First-principles data

LDA gives NaLiZnS2 (P3m1, #156) (remark: doubtful: it includes the strain energy of another functional's geometry) a formation energy of -1.2 eV atom⁻¹.
r2SCAN+D3(BJ) gives In4S4TeSe (Cm, #8) a formation energy of -0.7 eV atom⁻¹.